| Compound | Symmetry | Case | Method | Remark | Result |
|---|---|---|---|---|---|
| diamond cubic Si | - | substitutional Te dopant (Te_Si), charge +1, spin 1/2, about Td symmetry, nucleus: Si with 4 Si at 2.36 Å, 5.91 Å from the atom with the most spin, mean of 12 alike | r²SCAN on HSE06 geometries | probably depends on the cell's size; sensitive to the k-mesh | Voronoi spin population of the atom 0.003 electrons |
| α-quartz SiO2 | - | Mg-As pair (Mg_Si–As_Si), charge 0, spin 1/2, about C1 symmetry, nucleus: Si with 4 O at 1.61 Å, 1.61 Å from the atom with the most spin | PBEsol on HSE06 geometries | HSE06, which gave the structure, may spread the hole too far | Voronoi spin population of the atom 0.002 electrons |
| 3C-SiC | F-43m | vacancy of Si next to interstitial H, 3C polytype, charge -1, spin 1, about C3v symmetry, nucleus: C with 3 Si at 1.83 Å, with the most spin, mean of 3 alike | r²SCAN on HSE06 geometries | - | Voronoi spin population of the atom 0.518 electrons |
| zinc-blende Si0.5Ge0.5 | - | vacancy-P pair (Va_Si–P_Si), an ordered alloy, charge 0, spin 1/2, about C1 symmetry, nucleus: Ge with 3 Si at 2.40 to 2.41 Å, with the most spin | r²SCAN on HSE06 geometries | the ground state is unsure | Voronoi spin population of the atom 0.380 electrons |
| m-HfO2 | - | Fe-for-Hf substitution (Fe_Hf), charge -2, spin 2, about C1 symmetry, nucleus: Hf with 7 O at 1.96 to 2.29 Å, 3.85 Å from the atom with the most spin | DD-PBE0 on HSE06 geometries | - | Voronoi spin population of the atom 0.005 electrons |
| β-Si3N4 | P63/m | Ta-for-Si substitution (Ta_Si), charge 0, spin 1/2, about Cs symmetry, nucleus: Si with 4 N at 1.70 to 1.73 Å, 3.2 Å from the atom with the most spin | PBEsol on HSE06 geometries | - | Voronoi spin population of the atom 0.008 electrons |
| ZnGaInO4 | P2/m | Fe-for-Ga substitution (Fe_Ga), Ga and Zn ordered in rows, charge +1, spin 2, about Cs symmetry, nucleus: Fe with 5 O at 1.81 to 1.98 Å, part of the defect and with the most spin | DFT-HSE06 | - | Voronoi spin population of the atom 3.584 electrons; local s-channel spin population (PAW-sphere projection) 0.015 electrons; atomic p spin population ρp (PAW sphere) 0.056 electrons; Nd↑ − Nd↓ in the atom's PAW sphere 3.475 electrons |
| ordered Hf0.5Zr0.5O2 | Pc | Ti-for-Hf substitution (Ti_Hf), polar orthorhombic phase, Hf and Zr in alternate (001) planes, charge -2, spin 1, about C1 symmetry, nucleus: Hf with 7 O at 2.06 to 2.29 Å, 3.53 Å from the atom with the most spin | PBEsol on HSE06 geometries | - | Voronoi spin population of the atom 0.004 electrons |